CuMgP2O7 [P-1]
functional: r²SCAN+U
calculated smallest valence-to-conduction band separation at the same k-point: 2.52 eV

Nb$_5$Te$_8$ [P312, No. 149]
functional: r²SCAN+rVV10
D(E$_F$) with spin-orbit interaction: 0.31 per eV per atom

LiEuBS3 [Pnma]
functional: r2SCAN
V$_{zz}$ at the Li nucleus: 0.155 ×10²¹ V/m²
EFG asymmetry parameter η at the Li site: 0.88
magnitude of the Li quadrupole coupling constant: 0.150 MHz
highest zero-field quadrupole resonance frequency of the Li nuclei: 0.084 MHz
V$_{zz}$ at the Eu nucleus: -3.43 ×10²¹ V/m²
EFG asymmetry parameter η at the Eu site: 0.54

TlCu$_2$O$_2$(SeO$_4$)$_2$ [C2/m, No. 12]
functional: r2SCAN
remark: metallic, and in good metals electrons carry most of the heat
bulk/shear modulus ratio: 1.54
longitudinal acoustic velocity: 3.04 km/s
sound velocity v$_T$ (shear mode): 1.79 km/s
mean sound velocity v$_m$: 1.98 km/s
T$_{Debye}$: 240 K
minimum lattice thermal conductivity κ$_{min}$: 0.61 W/(m K)

Ra2SiSe2S2 [P21/m]
functional: r²SCAN+rVV10
calculated direct gap E$_g$,dir with spin-orbit coupling included: 3.18 eV

RbPuF$_4$ [Pnma, No. 62]
functional: r²SCAN shifted to the HSE06 gap
n$_∞$: 1.55
electronic contribution to the dielectric constant: 2.41
n at 589 nm: 1.56
birefringence Δn at long wavelengths: 0.003
birefringence Δn at 589 nm: 0.003
V-number: 81

Hf$_3$Pd$_4$Bi$_2$Sb$_2$ [I-42m, No. 121]
functional: r²SCAN shifted to the HSE06 gap
RI at 589 nm (polarization ⊥ c): 5.15
n$_c$(589 nm): 5.29

GdB$_6$O$_9$(OH)$_3$ [R3c, No. 161]
functional: r2SCAN
electron density-of-states effective mass: 50 m_0
effective density of states in the conduction band at 300 K: 8.8e+21 cm⁻³
energy separation to the next conduction band of the same spin: 0.00 eV
separation between the spin-up and spin-down conduction band minima: 1.45 eV
effective mass of a hole (m*$_h$): 10 m_0
m$_h$* (DOS): 10 m_0

Y3Rh5Si2 [P4/mbm]
functional: r2SCAN
incompressibility: 142 GPa

LaPdGe2 [Cmcm]
functional: r2SCAN
Im ε$_{inter}$ at ħω = 3 eV: 12
Im ε$_{inter}$ at ħω = 5 eV: 8.3

KTlRuO$_4$ [P-1, No. 2]
functional: r²SCAN+rVV10
V$_{zz}$ at the Ru nucleus: -11.0 ×10²¹ V/m²
EFG asymmetry parameter η at the Ru site: 0.32
magnitude of the Ru quadrupole coupling constant: 123 MHz
highest zero-field quadrupole resonance frequency of the Ru nuclei: 36.1 MHz

Al$_2$GeCl$_8$ [C2/m, No. 12]
functional: r²SCAN+rVV10
V/N: 26.9 A^3/atom